Formula; Symmetry; Theory; DFT-RPBE adsorption energy E_ads of S [eV]
B2 AgSc (110); Pm3̄m, cubic; RPBE; -2.706